## CoCu3Pt2 (#47), biaxially strained by +1.5% in the (001) plane
WC results
magnetic moment: 0.4 μB per atom